DFT results

* ordered W0.5Mo0.5O3 (space group Pm), under biaxial strain of -3% in the (001) plane: revPBE (remark: doubtful) CBM effective mass 0.55 m_e
* ordered Mg0.8Zn0.2O (space group R-3m), +3% (10-10) biaxial strain, out-of-plane dimension fixed: GGA-PBE CBM effective mass 0.32 m_e
* ordered Mg0.25Cd0.75S0.5Se0.5 (space group P3m1): GGA-PBEsol CBM effective mass 0.12 m_e
* KScZr2O6 (space group Pmm2): r²SCAN CBM effective mass 0.89 m_e
* InGa2PAs2 (space group Imm2): r²SCAN CBM effective mass 0.06 m_e
* ordered Sn0.5Si0.5C (space group P63mc), +1.5% [11-20] uniaxial strain: GGA-PBEsol CBM effective mass 0.36 m_e
* Zr4HfO10 (space group Immm), at 6 GPa: r²SCAN CBM effective mass 0.87 m_e
* ordered Ga1.5Al0.5O3 (space group R3), +1.6% (0001) biaxial strain, out-of-plane dimension fixed: r2SCAN+D4 CBM effective mass 0.28 m_e
* 4H-germanium carbide (space group P63mc), under biaxial strain of +1% in the (0001) plane: r²SCAN CBM effective mass 0.32 m_e
* BN (space group P-6m2), +1% biaxial strain in the (0001) plane: DFT-LDA (remark: doubtful: the k-points may have missed a band edge, or a crossing of bands) CBM effective mass 0.84 m_e
* HfSiN2O (space group Cc): GGA-PBEsol CBM effective mass 0.60 m_e
* KYHf2O6 (space group I-42m): AM05 CBM effective mass 1.28 m_e